Calculated properties

gaseous ReO3(OH) (name: hydroxotrioxorhenium) was studied in ωB97M-V//ωB97X-D3(BJ), where its proportion of Re 5d character in the extra electron's orbital in the optimised anion structure equals 50 %, its proportion of O 2p character in the extra electron's orbital in the optimised anion structure equals 36 %, its proportion of Re 6s character in the extra electron's orbital in the optimised anion structure equals 6 % and its r$_{rms}$ (added-electron orbital, anion at its optimized geometry) equals 1.6 Å.
Within ωB97M-V/SMD//B3LYP-D4, the aqueous reaction Si(NH$_{2}$)$_{3}$-NHSiH$_{3}$ + HF + HCl (Si–N cleavage, silicon nitride cluster model) (3 further explicit waters, etchant at 1 mol/L, its parts already together, associative path) (remark: this method missed its lab check; the change with temperature is unreliable; probably overstates the barrier, as another protonated group would leave first; ωB97M-V's Si-N barriers are far below those from measured etch rates) is found to have an effective activation Gibbs energy at 80 °C (maximum rise above the lowest preceding minimum, reactants included) of 56.0 kJ mol⁻¹ and a log10 k (Eyring, per bond, k in s⁻¹, 80 °C, 1 M preassociated etchant) of 4.6.
Within rev-vdW-DF2, Me-amd adsorbed on Cu(111) (Me-amd: N,N'-dimethylacetamidinate) is found to have a total net Bader charge summed over the adsorbate atoms of -0.45 e, an adsorption-induced work function shift Δφ for a surface area of 0.9 nm² per adsorbate of -1.17 eV and a highest harmonic vibrational frequency of the adsorbate of 3062 1/cm.
Al(CH$_{3}$) adlayer on the Al-terminated Al$_{3}$Ti (110) facet (1.4 nm² cell) was studied in r2SCAN+rVV10//rev-vdW-DF2 (remark: not checked against measurements), where its average formation energy per adsorbate at a coverage of 0.7 nm⁻², relative to bulk Al and gas-phase CH$_{4}$ and H$_{2}$ equals 0.00 eV, its average formation energy per adsorbate at a coverage of 2.9 nm⁻², relative to bulk Al and gas-phase CH$_{4}$ and H$_{2}$ equals 0.08 eV, its average formation energy per adsorbate at a coverage of 4.3 nm⁻², relative to bulk Al and gas-phase CH$_{4}$ and H$_{2}$ equals 0.13 eV, its average formation energy per adsorbate at a coverage of 5.7 nm⁻², relative to bulk Al and gas-phase CH$_{4}$ and H$_{2}$ equals 0.13 eV, its average formation energy per adsorbate at a coverage of 8.6 nm⁻², relative to bulk Al and gas-phase CH$_{4}$ and H$_{2}$ equals 0.25 eV and its average formation energy per adsorbate at a coverage of 10.0 nm⁻², relative to bulk Al and gas-phase CH$_{4}$ and H$_{2}$ equals 0.43 eV.